* SrGaSiH (P3m1): HSE06 hybrid DFT computed bandgap energy 0.96 eV
* LaCoN3 (P-1), (100) surface, 8.1 Å film: GGA-PBEsol computed bandgap energy 0.36 eV
* (101) Ca<sub>2</sub>MgCu<sub>4</sub> surface (I4/mcm), film 15.0 angstroms in thickness: GGA-PBEsol computed bandgap energy 0.00 eV
* (100) HfTa<sub>2</sub>Nb<sub>2</sub>C<sub>5</sub> surface (C2/m), film 10.6 angstroms in thickness: HSE06 hybrid DFT computed bandgap energy 0.00 eV
* (100) Ru<sub>3</sub>CoAl<sub>4</sub> surface (I4/mmm), film 6.2 angstroms in thickness: vdW-DF-cx computed bandgap energy 0.00 eV
* (100) TaMo<sub>6</sub> surface (I4/mmm), film 6.3 angstroms in thickness: HISS computed bandgap energy 0.00 eV
* MgSc<sub>2</sub>Ir, (110)-oriented film, around 9 Å in thickness, indices relative to the ordered structure's axes, outermost Ir exchanged for Ru: HISS computed bandgap energy 0.00 eV
* (110) Nb<sub>5</sub>In surface (P4/mmm), film 7.2 angstroms in thickness: r2SCAN meta-GGA computed bandgap energy 0.00 eV
* (110) VNi<sub>5</sub> surface (C2/m), film 6.3 angstroms in thickness: HISS computed bandgap energy 0.00 eV
* Hf2ZrSnS8 (C2/m): HSE12 computed bandgap energy 1.80 eV
* Sc<sub>3</sub>RuGa<sub>2</sub>Al<sub>3</sub> (P-62m): HSEsol computed bandgap energy 0.00 eV
* (010) NaCNS surface (Pnma), film 10.0 angstroms in thickness: HSE12s computed bandgap energy 5.16 eV
* (0001) Ba<sub>3</sub>RuN<sub>3</sub> surface (P6<sub>3</sub>/m), film 10.9 angstroms in thickness: r2SCAN+SOC (remark: doubtful: the gap is so narrow that the bands may be crossed or inverted) computed bandgap energy 0.04 eV
* (11-20) K<sub>3</sub>LaBr<sub>6</sub> surface (R-3), film 4.1 angstroms in thickness: SOGGA computed bandgap energy 2.60 eV
* MnFe5Ni4 (P4mm): HSE06 hybrid DFT computed bandgap energy 0.00 eV
* Cd<sub>4</sub>Sn<sub>2</sub>Se<sub>3</sub>S<sub>5</sub> (Pm): MS2 computed bandgap energy 1.81 eV
* (010) double perovskite LiLa<sub>2</sub>SbO<sub>6</sub> surface, film 8.6 angstroms in thickness: GGA-PBEsol computed bandgap energy 2.32 eV
* (001) InMnI<sub>3</sub> surface (C2/m), film 10.6 angstroms in thickness: HSE12 (remark: not the ground state) computed bandgap energy 3.64 eV
* Ti3Co2Cu (P-3m1), (10-10) surface, 3.6 Å film: BEEF-vdW computed bandgap energy 0.00 eV
* GaS (gallium(II) sulfide) (C2/m): HSE06+D3(BJ) computed bandgap energy 2.41 eV [expt.: GaS (phase not stated): band gap = 2.53 eV (single crystal, 298 K, indirect)]
* AuSnAs, (11-20) film, about 8 Å thick (on the ordered crystal's own axes), with Li for the outermost Au: r2SCAN meta-GGA computed bandgap energy 0.00 eV
* Pt<sub>3</sub>Au (Pmmm): r2SCAN meta-GGA computed bandgap energy 0.00 eV
* SbTeBr (P3m1): rVV10 computed bandgap energy 0.57 eV
* NbAu2Ag (P4/mmm), (110) surface, 8.1 Å film: r2SCAN meta-GGA computed bandgap energy 0.00 eV